Computed values

We ran r²SCAN on substitutional Zn (Zn<sub>Si</sub>) in diamond cubic Si (q = -2) and found that its displacement of Zn from the lattice site is 0.01 Å.